Calculated properties

With AMSET (r2SCAN's bands fitted to HSE06's, with spin-orbit coupling), we obtain for spinel Mg2GeO4 (temperature: 300, bands: hse06, carriers: electrons, doping: 19) an AMSET-predicted Seebeck coefficient α at 300 K for 10¹⁹ cm⁻³ electron doping of -147 μV/K, an AMSET-calculated power factor (PF) at 300 K, maximised over electron concentration of 3.9 μW/(cm K²) and a maximum figure of merit zT under electron doping at 300 K using an assumed lattice thermal conductivity of 0.11.